First-principles data

Task: estimate the r2SCAN meta-GGA result for ScPdAu (space group No. 63).
Answer: electric field gradient Vzz at Au -23.2 ×10²¹ V/m², gold electric field gradient (EFG) asymmetry parameter 0.05, magnitude of the Au quadrupole coupling constant 307 MHz and Au NQR frequency ν_NQR (highest line) 154 MHz

Task: estimate the r2SCAN meta-GGA result for CaLaAu3 (space group Cmcm).
Answer: lanthanum electric field gradient (EFG) asymmetry parameter 0.50

Task: estimate the r2SCAN+rVV10 shifted to the HSE06 gap result for lead selenide (space group No. 194).
Answer: direct absorption coefficient at 589 nm 8.7 per μm

Task: estimate the r2SCAN+rVV10 result for Ag2HgGeTe2S2 (space group Fmm2).
Answer: magnitude of the Ge quadrupole coupling constant 7.27 MHz

Task: estimate the r2SCAN meta-GGA result for RbAuC2 (space group P4/mmm).
Answer: magnitude of the Au quadrupole coupling constant 1339 MHz, Au NQR frequency ν_NQR (highest line) 670 MHz and electric field gradient Vzz at C -4.44 ×10²¹ V/m²

Task: estimate the r2SCAN meta-GGA result for Na3Ca2AuO6 (space group No. 12).
Answer: electric field gradient Vzz at Au -2.83 ×10²¹ V/m² and gold electric field gradient (EFG) asymmetry parameter 0.23

Task: estimate the r2SCAN meta-GGA result for the 197Au Mössbauer effect in Ti4Cu3Au (space group No. 99).
Answer: Mössbauer quadrupole splitting of gold -1.40 mm/s, electric field gradient Vzz at Au -13.2 ×10²¹ V/m² and gold electric field gradient (EFG) asymmetry parameter 0.00

Q: What does r2SCAN+SOC give for FeNi9Sn2 (space group P4/mmm)?
A: The local orbital moment on Fe for spin quantisation along the c axis is 0.052 Bohr magnetons and the Fe orbital moment for magnetization along the a axis is 0.050 Bohr magnetons.

Task: estimate the r2SCAN meta-GGA result for the 193Ir Mössbauer spectrum of NbIr (space group P21/m).
Answer: Mössbauer quadrupole splitting of iridium 1.33 mm/s, electric field gradient Vzz at Ir 7.70 ×10²¹ V/m² and iridium electric field gradient (EFG) asymmetry parameter 0.89

Q: What does r2SCAN meta-GGA give for NiIrGa (space group No. 12)?
A: The electric field gradient Vzz at Ir is 14.0 ×10²¹ V/m², the iridium electric field gradient (EFG) asymmetry parameter is 0.26, the magnitude of the Ir quadrupole coupling constant is 277 MHz and the Ir NQR frequency ν_NQR (highest line) is 140 MHz.

Q: What does r2SCAN meta-GGA give for CaMg5Au2 (space group No. 71)?
A: The magnitude of the Au quadrupole coupling constant is 115 MHz and the Au NQR frequency ν_NQR (highest line) is 59.2 MHz.

Q: What does r2SCAN meta-GGA give for AgCd2GaS4 (space group No. 121)?
A: The hole polaron effective mass is 1.3 m₀.

Q: What does r2SCAN meta-GGA give for Fe6RhIr (space group P4/mmm)?
A: The electric field gradient Vzz at Ir is 4.14 ×10²¹ V/m², the iridium electric field gradient (EFG) asymmetry parameter is 0.00, the magnitude of the Ir quadrupole coupling constant is 81.7 MHz and the Ir NQR frequency ν_NQR (highest line) is 40.9 MHz.

Task: estimate the r2SCAN meta-GGA result for cubic antiperovskite manganese copper nitride.
Answer: d(log moment)/d(log volume) 0.47

Task: estimate the r2SCAN meta-GGA result for the 197Au Mössbauer effect in SrAu6Si (space group No. 166).
Answer: Mössbauer quadrupole splitting of gold -1.69 mm/s, electric field gradient Vzz at Au -15.8 ×10²¹ V/m² and gold electric field gradient (EFG) asymmetry parameter 0.23

Task: estimate the r2SCAN+SOC result for Sc3MnGa3Ge2 (space group No. 189).
Answer: local orbital moment on Mn for spin quantisation along the c axis 0.019 Bohr magnetons and Mn orbital moment for magnetization along the a axis 0.015 Bohr magnetons

Task: estimate the r2SCAN meta-GGA result for LaOs4B4 (space group No. 86).
Answer: electric field gradient Vzz at Os 16.3 ×10²¹ V/m² and osmium electric field gradient (EFG) asymmetry parameter 0.86

Q: What does r2SCAN+SOC give for Hf3Fe8Ga (space group No. 160)?
A: The local orbital moment on Ga for spin quantisation along the c axis is -0.003 Bohr magnetons and the Ga orbital moment for magnetization along the a axis is -0.002 Bohr magnetons.

Q: What does HSE06+SOC give for Bi2Ge3Te6 (space group No. 160)?
A: The intrinsic c-axis conductivity normalised by the relaxation time τ at 300 K is 5.3 ×10¹⁸ per Ω m s, the intrinsic c-axis conductivity normalised by the relaxation time τ at 600 K is 8.6 ×10¹⁸ per Ω m s and the intrinsic c-axis conductivity normalised by the relaxation time τ at 900 K is 11 ×10¹⁸ per Ω m s.

Q: What does HSE06+SOC give for In0.5Ga0.5As0.1875P0.375Sb0.4375/In0.8125Al0.1875As0.6875P0.3125 on In0.4375Ga0.5625As(001)?
A: The conduction band offset of In0.8125Al0.1875As0.6875P0.3125 with respect to In0.5Ga0.5As0.1875P0.375Sb0.4375 is -0.187 eV, the valence band offset of In0.5Ga0.5As0.1875P0.375Sb0.4375 with respect to In0.8125Al0.1875As0.6875P0.3125 is 0.554 eV and the calculated band gap Eg of In0.5Ga0.5As0.1875P0.375Sb0.4375 is 0.684 eV.

Q: What does DD-RSH-CAM give for a Bi_Ca center in Ca2BiVO6 (space group No. 36)?
A: The (+/0) thermodynamic transition level above the valence band edge is 2.91 eV, the (+/0) thermodynamic transition level below the conduction band edge is 2.56 eV, the (0/-) thermodynamic transition level above the valence band edge is 5.33 eV and the (0/-) thermodynamic transition level below the conduction band edge is 0.15 eV.

Q: What does r2SCAN+U+rVV10 give for TlBaFe2Br8 (space group No. 1)?
A: The me* is 29.00 m₀.

Q: What does r2SCAN with HSE06 band edges give for Sr on Mg's site in Sr2MgMoO6 (space group I4/m) (in the growth that favours it most)?
A: The formation energy with the Fermi level at midgap is 2.12 eV.

Q: What does r2SCAN meta-GGA give for NiRuPt2 (space group No. 47)?
A: The electric field gradient Vzz at Ni is -1.43 ×10²¹ V/m², the nickel electric field gradient (EFG) asymmetry parameter is 0.01, the magnitude of the Ni quadrupole coupling constant is 5.59 MHz, the Ni NQR frequency ν_NQR (highest line) is 2.80 MHz and the ruthenium electric field gradient (EFG) asymmetry parameter is 0.23.

Q: What does r2SCAN meta-GGA give for Sm2BiHO (space group No. 119)?
A: The hull distance is 9 meV atom⁻¹ and the E_form (SOC) is -1.898 eV per atom.

Q: What does r2SCAN meta-GGA give for Mn3FeCo4 (space group No. 123)?
A: The lowest plasmon energy is 9.21 eV and the bandwidth of hyperbolic dispersion is 0.00 eV.

Task: estimate the r2SCAN meta-GGA result for InGaP2(001) covered by VRh.
Answer: interfacial energy per unit area (γ_int) 0.20 J/m^2

Q: What does r2SCAN with HSE06 band edges give for a Si_i center in orthorhombic barium orthosilicate (space group No. 62)?
A: The no. of unpaired e⁻ (charge 0) is 0.00.

Q: What does HSE06 hybrid DFT give for MnOF2 (space group No. 2)?
A: The calculated VBM–CBM gap is 3.70 eV.

Q: What does r2SCAN with HSE06 band edges give for a U_Tm center in Tm6UO12 (space group No. 148) (in the growth that favours it most) (remark: further charges may be stable)?
A: The formation energy (charge +1, Fermi level at VBM) is -3.55 eV.

Task: estimate the r2SCAN meta-GGA result for Dy2Zn(SO4)2(TeO3)2 (space group No. 2) (at 300 K).
Answer: phonon frequency below which 90% of the heat is carried 163 cm⁻¹

Task: estimate the r2SCAN meta-GGA result for Y2RhPt5 (space group No. 55).
Answer: electric field gradient Vzz at Rh -2.70 ×10²¹ V/m²